Calculated properties

crystal & space group & system & functional & remark & result \\
\hline
Ga6NP5 & P3m1 & -1% biaxial strain in the (0001) plane & PBEsol & - & strain energy per atom 2.727 meV atom⁻¹; average in-plane stress (tensile positive) -2.079 GPa \\
InGaMgS4 & R3m, no. 160 & - & SCAN+rVV10 & - & hole eff. mass (directional harmonic avg.) 1.153 m_e \\
CsPrCdSe3 & Cmcm, no. 63 & biaxially strained by -1% in the (001) plane & PBEsol & - & total magnetic moment per atom 0.3 Bohr magnetons per atom \\
MnFe2SiGe & P2/m, no. 10 & - & HSE06 & doubtful: it includes the strain energy of another functional's geometry & ΔH_f 0.0 eV/atom \\